DFT results

Q: What does HSE06 hybrid DFT give for a Ba<sub>2</sub>Si<sub>3</sub>O<sub>8</sub>(100) slab (P2<sub>1</sub>/c) (12.4 Å thick)?
A: The conduction band minimum below the vacuum level is 1.1 eV.

Task: estimate the TM result for the (001) surface of Rb2GeBr2I2 (I4/mmm) (9.1 Å film).
Answer: conduction band minimum below the vacuum level 3.4 eV

Q: What does HSE06 hybrid DFT give for an IrF<sub>4</sub>(100) slab (Fdd2) (7.0 Å thick)?
A: The conduction band minimum below the vacuum level is 7.2 eV.

Q: What does HSE12 give for a slab model of the (001) surface of Ba<sub>4</sub>PbAt<sub>4</sub> (with a thickness of about 11 Å, orientation given in the ordered crystal's own axes)?
A: The conduction band minimum below the vacuum level is 2.4 eV.

Q: What does r2SCAN+rVV10 give for the (010) surface of ZrGeO4 (P21/c) (4.7 Å film)?
A: The conduction band minimum below the vacuum level is 4.4 eV.

Q: What does HISS give for a VAlO<sub>3</sub>(100) slab (P2<sub>1</sub>/m) (4.9 Å thick) (remark: not the ground state)?
A: The conduction band minimum below the vacuum level is 3.5 eV.

Task: estimate the r2SCAN meta-GGA result for a Rb<sub>3</sub>LaCl<sub>6</sub>(010) slab (C2/m) (16.0 Å thick).
Answer: conduction band minimum below the vacuum level 2.2 eV

Task: estimate the HSE06 hybrid DFT result for an YS<sub>2</sub>(010) slab (C2/m) (8.5 Å thick).
Answer: conduction band minimum below the vacuum level 2.7 eV